First-principles data

Task: estimate the r2SCAN+rVV10 result for the band of the bend of OH bonded to Hf and Si (one mode per cell) at the reacting site after the step O-Hf(NEtMe)(OH)2* + H2O → O-Hf(OH)3* + HNEtMe (earlier: Hf(NEtMe)4 binds at O-H and loses NEtMe as HNEtMe, then H2O replaces the grafted group's NEtMe with OH, releasing HNEtMe (twice)) on α-cristobalite SiO2(101) with a single-silanol density of 4.9 nm⁻² (1.6 nm² cell) (remark: the product may have lower forms).
Answer: proportion of the band due to the named motion 77 %